r2SCAN meta-GGA predicts that orthorhombic Al₂La₂Si (Cmcm) has a shear modulus of 47 GPa and a Young's modulus of 114 GPa. r2SCAN meta-GGA predicts that tetragonal Ir₂KSbSn (P4/nmm) has a shear modulus of 20 GPa and a Young's modulus of 50 GPa. r2SCAN meta-GGA gives tetragonal Ge₄NaRu (I4/mcm) a shear modulus of 38 GPa and a Young's modulus of 91 GPa. r2SCAN meta-GGA gives CoB (Pnma) a shear modulus of 165 GPa and a Young's modulus of 424 GPa. r2SCAN meta-GGA gives trigonal BaIn₂Mg₂N₄ (P3̄m1) a shear modulus of 65.3 GPa and a Young's modulus of 164 GPa. GGA-PBE gives monoclinic B₄Ir₃OsTm₂ (C2) a shear modulus of 36.8 GPa and a Young's modulus of 104 GPa. r2SCAN meta-GGA gives tetragonal CuGaPdPt (I4̄m2) a shear modulus of 65 GPa and a Young's modulus of 176 GPa. r²SCAN+rVV10 gives rhombohedral Cl₄N₂ZnZr₂ (R3̄m) a shear modulus of 21 GPa and a Young's modulus of 54 GPa. r²SCAN+rVV10 gives orthorhombic Fe₂RuSb₃V₃ (Imm2) a shear modulus of 55 GPa and a Young's modulus of 141 GPa. r²SCAN+rVV10 predicts that KCd4P3 (R-3m) has a shear modulus of 26 GPa and a Young's modulus of 66 GPa. r2SCAN meta-GGA gives hexagonal CaPd₂Zn₃ (P6/mmm) a shear modulus of 40 GPa and a Young's modulus of 107 GPa. r2SCAN meta-GGA predicts that trigonal BiCu₂LaSe₄ (P3m1) has a shear modulus of 24 GPa and a Young's modulus of 63 GPa. r²SCAN+rVV10 gives orthorhombic FeHO₂ (Pca2₁) a shear modulus of 88 GPa and a Young's modulus of 225 GPa. r2SCAN meta-GGA predicts that triclinic MoO₈W₃ (P1) has a shear modulus of 139 GPa and a Young's modulus of 360 GPa. r²SCAN+rVV10 gives hexagonal CsGaGeO₄ (P6₃) a shear modulus of 30 GPa and a Young's modulus of 78 GPa. r²SCAN+rVV10 predicts that rhombohedral AlNi₃O₈Rb (R3m) has a shear modulus of 34 GPa and a Young's modulus of 87 GPa. r2SCAN meta-GGA predicts that trigonal S₂TiV (P3̄m1) (non-spin-polarized) has a shear modulus of 116 GPa and a Young's modulus of 280 GPa. r²SCAN+rVV10 predicts that orthorhombic Br₃InMg (Pnma) has a shear modulus of 12 GPa and a Young's modulus of 30 GPa. GGA-PBE gives rhombohedral InNb₃SnTa₃ (R3) a shear modulus of 38 GPa and a Young's modulus of 106 GPa. r2SCAN meta-GGA predicts that cubic GeLi₂Pd (F4̄3m) has a shear modulus of 37 GPa and a Young's modulus of 97 GPa. r2SCAN meta-GGA gives cubic HgZr (Pm3̄m) (non-spin-polarized) a shear modulus of 42 GPa and a Young's modulus of 112 GPa. GGA-PBE gives tetragonal CeRu₂Si₂ (I4/mmm) a shear modulus of 76.8 GPa and a Young's modulus of 195 GPa. r2SCAN meta-GGA predicts that L10 FeNi (P4/mmm) has a shear modulus of 83 GPa and a Young's modulus of 219 GPa. r2SCAN meta-GGA predicts that orthorhombic Co₂Si (Pnma) has a shear modulus of 118 GPa and a Young's modulus of 303 GPa. As measured, Co2Si (Pnma) has a Young's modulus of 150 GPa. r2SCAN meta-GGA gives hexagonal As₂Ca₂CuPd (P6̄m2) (non-spin-polarized) a shear modulus of 35 GPa and a Young's modulus of 90 GPa. GGA-PBE gives cubic Be₂Sc (Fd3̄m) a shear modulus of 68 GPa and a Young's modulus of 164 GPa. GGA-PBE predicts that orthorhombic B₂Ir₃Li₂ (Pbam) has a shear modulus of 96 GPa and a Young's modulus of 247 GPa. r2SCAN meta-GGA gives hexagonal B₄LiNb (P6/mmm) a shear modulus of 121 GPa and a Young's modulus of 287 GPa. GGA-PBE predicts that 2H-LiNbS₂ has a shear modulus of 57 GPa and a Young's modulus of 138 GPa. r2SCAN meta-GGA gives hexagonal B₂Re₂ScW (P6̄2m) (non-spin-polarized) a shear modulus of 159 GPa and a Young's modulus of 402 GPa. r2SCAN meta-GGA predicts that cubic BeF₂ (I4̄3m) has a shear modulus of 14 GPa and a Young's modulus of 27 GPa. r2SCAN meta-GGA gives tetragonal Al₄CoCuTa (P4/mmm) a shear modulus of 96 GPa and a Young's modulus of 236 GPa.